{"formula": "Ge3C", "sg": "P3m1", "case": "(10-10) in-plane biaxial strain of -0.8%", "xc": "GFN1-xTB (tight binding)", "average volume per atom [Å3/atom]": 18.4}
{"formula": "FePd3", "sg": "R-3m", "xc": "MACE-MPA-0 (machine-learned potential)", "average volume per atom [Å3/atom]": 14.8}
{"formula": "TiPt6Pd", "sg": "P4/mmm", "xc": "PET-OMAD-S (machine-learned potential)", "average volume per atom [Å3/atom]": 14.8}
{"formula": "Zn3CdSeS2Te", "sg": "Cm", "xc": "DFT (PBEsol)", "average volume per atom [Å3/atom]": 23.4}
{"formula": "Li2MnSnSe4", "sg": "I-4", "case": "(001) in-plane biaxial strain of +1.5%", "xc": "HSE06 hybrid DFT", "average volume per atom [Å3/atom]": 26.0}
{"formula": "CdAt2", "sg": "R-3m", "case": "at 1.5 GPa", "xc": "optB88-vdW", "average volume per atom [Å3/atom]": 38.1}
{"formula": "Na2TlNbO4", "sg": "I-42m", "xc": "MACE-MPA-0 (machine-learned potential)", "remark": "doubtful: it relaxed to a cell whose proportions differ from the given one's by over 8%", "average volume per atom [Å3/atom]": 18.0}
{"formula": "MgNiSc2", "sg": "P4/mmm", "xc": "BEEF-vdW", "average volume per atom [Å3/atom]": 19.1}
{"formula": "Hf4AuZn", "sg": "Cmmm", "xc": "HSE06 hybrid DFT", "average volume per atom [Å3/atom]": 20.3}
{"formula": "LuCuGe", "sg": "P63/mmc", "xc": "HSE12s+SOC", "average volume per atom [Å3/atom]": 18.4}
{"formula": "chalcopyrite AuInTe2", "xc": "LAK", "average volume per atom [Å3/atom]": 35.3}
{"formula": "rubidium azide", "sg": "P4/mmm", "xc": "DFT-LDA", "average volume per atom [Å3/atom]": 17.5}